formula & symmetry & theory & mass per unit volume [g/cc] & average nearest-neighbor distance [Å] & a [Å] & average distance from Ba to its 12 nearest neighbors [Å] & average distance from Sr to its 12 nearest neighbors [Å] \\
\hline
Ba1 O6 Sn1 Sr1 Ti1 & F$\bar{4}$3m & DFT (LDA) & 6.388 & 2.128 & 7.973 & 2.819 & 2.819 \\